ligand redistribution TiHI3(g) + BH3(g) → TiH2I2(g) + BH2I(g) by collision-limit rate theory on PBE0-D3(BJ)//ωB97X-D3(BJ) (remark: not checked against measurements; no saddle was found, and the real rate may be far lower; the pair may be trapped as a complex) => log10 of an upper bound on the rate constant in cm³ molecule⁻¹ s⁻¹ (100 °C, high-pressure limit) -24.4, log10 of an upper bound on the rate constant in cm³ molecule⁻¹ s⁻¹ (200 °C, high-pressure limit) -20.8, log10 of an upper bound on the rate constant in cm³ molecule⁻¹ s⁻¹ (300 °C, high-pressure limit) -18.5, log10 of an upper bound on the rate constant in cm³ molecule⁻¹ s⁻¹ (400 °C, high-pressure limit) -16.8
adsorbate-free Ta(110), surface Ta atom (bonded to H and 10 Ta; level with the adsorbate-free surface's top heavy atom; one of 5 alike) beside reacted Si2H6 (split into H2Si2 (on Ta) and 4 × H (on Ta)), coverage 0.81 per nm² by r²SCAN on r²SCAN+rVV10 geometries (remark: other products may be lower) => Bader charge of Ta (ground state) 0.10 e, Bader charge of Ta (with the core hole, counting its charge) -0.61 e, range of the initial-state Ta 4f7/2 shifts over the like atoms (highest less lowest) 0.27 eV
α-AlF3 (01-12) surface with one additional AlF3 unit on it, reaction Al(NH2)2* + F* → AlF(NH2)2(g) at the added Al atom (originally bonded to 5 F), 1.92 nm² cell by RPBE//r²SCAN+rVV10 (remark: not checked against measurements) => desorption energy of the etch product 2.77 eV
an extra O atom in amorphous Ni50Ta50, mean over cells, at the most stable site by DFT (r2SCAN) (remark: a most stable site has a host atom moved to another place, and a lower one may have been missed; a learned potential made the glass) => distance from O to the nearest host atom 2.08 Å, coordination number of O 5